HfNa$_2$BaSe$_3$S (space group Cm) / GGA-PBEsol / transverse speed of sound in a polycrystal: 1.568 km/s / elastic Debye temperature: 175.0 K
Tl$_2$Al$_2$SSe$_3$ (space group P3m1), -2% biaxial strain in the (0001) plane / GW (G₀W₀@HSE06) / theoretical band gap: 0.44 eV